Computed values

With HSE06, we obtain for a tellurium-on-germanium substitution (6-fold site) in post-titanite CaGe2O5 (1/8 substitution) a substitution energy of 4.51 eV.